Within ωB97X-D3(BJ), the gas-phase oxidative addition NbHCp2 + SiH2Cl2 → NbH2(SiHCl2)Cp2 is found to have a q_Hirshfeld(Nb) in the product of 0.40 e.